Simulation summary

Calculations on MgZr3Zn2 (P4/mmm, #123) with r²SCAN yield a CIE L* of 81, a color coordinate a* of -1, a b* of 0.00 and a C* of 1.